When BaRhSb (space group P2₁3, No. 198) is calculated with r2SCAN+rVV10, the reflectance (450 nm) is 49 %, the reflectance (550 nm) is 50 %, the reflectance (633 nm) is 52 % and the reflectance (650 nm) is 52 %.